DFT results

crystal, symmetry, case, theory, remark, result
BaPdNiGa, R3m, "In substituting for Pd, 1 in 8", r2SCAN+SOC, -, mean density of states in a window of roughly ±0.4 eV centred on EF 0.550 states/eV per atom
tetragonal Ti4CuZn(110) surface, P4/mmm, 6.2 Å thick layer, PBEsol, -, mean density of states in a window of roughly ±0.2 eV centred on EF 1.716 states/eV per atom
tetragonal CrIr2Rh, I4/mmm, -, PET-OMat-S (machine-learned potential), -, mean atomic volume 13.8 Å^3/atom
tetragonal NaAlSe2(110) surface, I-42d, 9.4 Å thick layer, rev-vdW-DF2, -, conduction band minimum below the vacuum level 3.17 eV
Zr, Fm-3m, "W substituting for Zr, 1 in 27", rMS-RPBEl, doubtful: it includes the strain energy of another functional's geometry, substitution energy E_sub 1.33 eV
Ag3TeS3, P21/m, "neutral Te-on-Ag antisite (5-fold site), 28-atom cell, from the pure elements", HSE06, doubtful: it includes the strain energy of another functional's geometry, defect formation energy 1.26 eV
orthorhombic Sn4Cd2Te5S, Cmmm, -, OFR2, -, mean density of states in a window of roughly ±0.4 eV centred on EF 0.179 states/eV per atom
SrS3, Aea2, "(100) surface, 6.7 Å film", HISS, -, calculated Eg (direct) 2.747 eV
tetragonal CaRhGeSi2(100) surface, I4mm, 6.2 Å thick layer, HSE06, -, calculated energy gap 0.00 eV
IrZnIn2, P63/mmc, "(0001) surface, 8.6 Å film", BEEF-vdW, -, mean density of states in a window of roughly ±0.2 eV centred on EF 0.500 states/eV per atom
cubic PdTl2F6(110) surface, Fm-3m, 12.1 Å thick layer, HSE03, -, calculated Eg (direct) 3.538 eV
SrCa2In2Ge, Cmcm, -, PBEsol, -, mean density of states in a window of roughly ±0.4 eV centred on EF 0.506 states/eV per atom
monoclinic Cu5Pt3Ni6, Cm, -, PBEsol, -, mean atomic volume 11.8 Å^3/atom
hexagonal perovskite Ba3LaRu2O9, -, "O_i^{0}, 30 atoms per supercell", PBEsol0, -, calculated max. energy gap near EF 1.727 eV; calculated energy of the lowest unoccupied state relative to the highest occupied state 1.727 eV; total spin magnetic moment of the cell 8 Bohr magnetons; maximum site-projected spin moment 1.581 Bohr magnetons
tetragonal Sc2FeAl4Ge2, I4/mmm, -, PET-OMat-S (machine-learned potential), without LO-TO splitting, highest-frequency Γ mode without LO–TO splitting 387 cm⁻¹
rhombohedral ordered In0.8Ga0.2As(11-20) surface, R3m, 8.5 Å thick layer, HSE06, -, VBM depth below vacuum 5.31 eV
MgZr4N5, I4/m, "C substituting for N (next to 2 Mg and 4 Zr), 1 in 15", LAK, doubtful: it includes the strain energy of another functional's geometry, substitution energy E_sub 2.12 eV
rhombohedral GeSe, R-3m, "isolated sheet, thickness 1 layer", LDA, -, energy of cleavage 0.57 J m⁻²
monoclinic Sc3Ni7B2, C2/m, "v_Sc^{0} (16-fold site), 36-atom cell, chemical potentials of the pure elements", PET-OMat-S (machine-learned potential), -, defect formation energy 1.96 eV
thortveitite-type Sc2Ge2O7, C2/m, "(110) surface, 5.1 Å film", r2SCAN+D3(BJ)-ATM, -, calculated energy gap 4.49 eV
Co2TeO3Cl2, P21/m, -, rVV10, doubtful: it relaxed to a cell whose proportions differ from the given one's by over 8%, total magnetic moment per atom 0.75 μB/atom
hexagonal HfZrSbAs(11-20) surface, P-6m2, 9.7 Å thick layer, SCAN+rVV10, -, calculated energy gap 0.00 eV
hexagonal Fe3Ge, -, "Co_Ge, substitution level 1/6", HISS, -, mean density of states in a window of roughly ±0.4 eV centred on EF 0.281 states/eV per atom; spin polarisation near the Fermi level -22.19 %; total spin magnetic moment of the cell 53.05 Bohr magnetons; maximum site-projected spin moment 3.003 Bohr magnetons
Hg2Zn2SeTe3, P-4m2, "V substituting for Zn, 1 in 8", HSE06, -, calculated max. energy gap near EF 0.393 eV; calculated energy of the lowest unoccupied state relative to the highest occupied state 0.393 eV; total spin magnetic moment of the cell 3 Bohr magnetons; maximum site-projected spin moment 2.607 Bohr magnetons
orthorhombic CoIrAl2O8, Immm, -, LDA, -, calculated energy gap 0.00 eV
ScRhSi3, Cmmm, -, rVV10, -, mean density of states in a window of roughly ±0.4 eV centred on EF 0.455 states/eV per atom
monoclinic ordered Ga0.875Al0.125P, Pm, "v_Ga^{0} (site 1 of 5), 32 atoms per supercell", PBE0, -, calculated max. energy gap near EF 1.409 eV; total spin magnetic moment of the cell 3 Bohr magnetons; maximum site-projected spin moment 0.398 Bohr magnetons
tetragonal Hf5Rh4Cu(110) surface, P4/mmm, 9.2 Å thick layer, optB88-vdW, -, work function 4.33 eV
rhombohedral Pu2ZnGa3, R-3m, -, HSE06, -, mean density of states in a window of roughly ±0.4 eV centred on EF 0.636 states/eV per atom; spin polarisation near the Fermi level 56.09 %; maximum site-projected spin moment 4.934 Bohr magnetons
tetragonal Ti4Ga5Sn(110) surface, P4/m, 13.4 Å thick layer, HSE06, -, mean density of states in a window of roughly ±0.2 eV centred on EF 0.476 states/eV per atom
tetragonal HgZn2SSe2, I-4m2, -, r2SCAN, -, a-axis length 4.035 Å; c-axis lattice parameter 17.46 Å
TiVC2, P63/mmc, "(11-20) surface, 7.4 Å film", HSE06, "doubtful: the cells may be in different spin or electronic states, so their differences needn't come from the stated change", work function 4.16 eV